DFT results

Cs2LiRhF6 in P-3m1 by AM05 (remark: doubtful: it includes the strain energy of another functional's geometry) => ΔE_f -2.32 eV per atom
cubic Rh₁₂V₃Nb in #229 by DFT-r2SCAN => ΔE_f -0.45 eV per atom